Calculated properties

- Ti2GeO6 [P42/mnm], Sb_Ti defect, 1 out of 8: DFT (r2SCAN) ΔE_sub 5.9 eV
- TiRu2NiAl2 [P4mm]: DFT (r2SCAN) cell parameter a 3.025 Å, lattice parameter c 8.719 Å
- FeWO4Cl [P4/nmm]: DFT (r2SCAN) (remark: not the ground state) calculated energy gap 1.5 eV
- AgSn5Sb4 [Fmmm], In_Sn defect (next to 1 Ag and 5 Sb), 1 out of 15: r2SCAN+D3(BJ)-ATM D(E) averaged from about 0.4 eV below to about 0.4 eV above E_F 0.445 states/eV per atom